Formula  Symmetry  Case  Theory  Remark  Result
Ga6P2As3Sb  #115  -  LDA  -  V/N 22.2 A^3/atom
KHg2InSe4  #23  sheared by +3% between the [100] and [010] axes  PBEsol  -  E_strain 1.131 meV/atom; shearing stress (τ) 0.402 GPa
TiPSe  #71  -  PET-OMat-S (machine-learned potential)  without LO-TO splitting  ω_max(Γ) 340 cm⁻¹
Pb2MgS3  #164  -  r²SCAN  -  CBM effective mass 0.30 m0